Simulation summary

AuCdSn2 (P-6m2), -2.4% uniaxial strain along [11-20] by GGA-PBE => mean atomic volume 25.8 Å³ per atom
MoS2, 2D slab, +1.5% in-plane biaxial strain by rev-vdW-DF2 => strain energy Es 6.927 meV atom⁻¹, mean in-plane 2D stress (positive = tensile) 2.471 N/m
FeCoB2 (Pmn21), -1.5% biaxial strain in the (010) plane by GGA-PBEsol => a 2.941 Å, b-axis lattice constant 5.314 Å, cell parameter along the c axis 3.865 Å, density 7.500 g/cm^3, average distance from each atom to its closest neighbor 1.934 Å, minimum first-shell distance around Co 2.059 Å
ordered Cd0.5Mg0.5S (R3m), (0001) in-plane biaxial strain of +0.5% by GGA-PBE => strain energy Es 0.344 meV atom⁻¹, mean in-plane stress σ∥ (positive = tensile) 0.482 GPa
Li5NiSi2O8 (C2) by PBE+U => a 7.329 Å, b-axis lattice constant 7.415 Å, cell parameter along the c axis 6.268 Å, β angle of the conventional unit cell 90.20 degrees
FeMnSSe (R3m), (10-10) in-plane biaxial strain of +2.4% by GGA-PBEsol (remark: doubtful) => density of electronic states g(E) within roughly 0.2 eV on either side of the Fermi level 0.488 states/eV per atom, spin polarization P close to the Fermi level 53.19 %
AlOCl (Pmmn), uniaxial [100] strain of +1% by PBE+D2 => calculated bandgap energy 5.70 eV
HfS3, 2D slab, cell parameters taken from TiS3 by r²SCAN => ionisation energy 5.58 eV
ordered In0.5Ga0.5AlO3 (Cm), (001) in-plane biaxial strain of -0.5% by GGA-PBE => d_max from Ga to its first coordination shell 2.098 Å, strain component in the direction normal to (001) 0.340 %
trigonal BaSi2 (P-3m1), -1.5% biaxial strain in the (0001) plane by GGA-PBE => a 4.009 Å, cell parameter along the c axis 5.399 Å, density 4.277 g/cm^3, average distance from each atom to its closest neighbor 2.711 Å, minimum first-shell distance around Si 2.418 Å, d_max from Si to its first coordination shell 2.418 Å; vs experimental value: BaSi2 (high-pressure form, EuGe2 type, P-3m1): a = 4.047, c = 5.33 Å (X-ray diffraction), density 4.26 g/cm³
Ba2LuAg3O6 (P4/mmm) by PW91 (remark: doubtful) => density of electronic states g(E) within roughly 0.4 eV on either side of the Fermi level 0.115 states/eV per atom
WTaSi4 (Pmma) by r²SCAN (remark: doubtful: it includes the strain energy of another functional's geometry) => heat of formation -0.05 eV per atom
RuIr2NbO8 (Cmm2) by GGA-PBEsol => calculated bandgap energy 0.00 eV
Y2RhZn (P4/mmm), -1.5% biaxial strain in the (001) plane by MACE-MPA-0 (machine-learned potential) (remark: without LO-TO splitting) => highest phonon wavenumber at q = 0 (without LO–TO splitting) 146 1/cm
CoZrN2Cl (F222), +3.6% biaxial strain in the (001) plane by GGA-PBEsol => a 5.221 Å, b-axis lattice constant 5.435 Å, cell parameter along the c axis 10.70 Å, density 4.674 g/cm^3, average distance from each atom to its closest neighbor 2.003 Å, minimum first-shell distance around Co 1.772 Å
HfTiCSi (R3m), +4.5% (0001) biaxial strain, out-of-plane dimension fixed by GGA-PBE => density of electronic states g(E) within roughly 0.2 eV on either side of the Fermi level 0.514 states/eV per atom, mean carrier speed at the Fermi energy 4.237 10⁵ m/s, strain energy Es 55.28 meV atom⁻¹, mean in-plane stress σ∥ (positive = tensile) 12.75 GPa